monoclinic Mg₂NbN₃ (C2/c) was studied in GGA-PBEsol, where its formation energy per atom equals -1.11 eV per atom.